orthorhombic Ra₂Ba₂O(O₂)₃ in Pmma, orthorhombic; r2SCANh; mean atomic volume: 18.9 A^3/atom